{"formula": "amorphous InGaZnO₄ (a-InGaZnO₄)", "case": "14 O atoms (those within 4 Å of the defect) at an O vacancy (charge 0; the missing O was bonded to 1 In, 1 Ga and 2 Zn; nearest metals Ga at 1.5 Å, Zn at 1.7 Å, In at 2.3 Å, Zn at 2.6 Å and Zn at 3.3 Å)", "xc": "r²SCAN", "remark": "not checked against measurements; a learned potential made the glass", "average O 1s XPS binding-energy shift (initial-state approximation, referenced to the same atoms without the defect) [eV]": 0.00}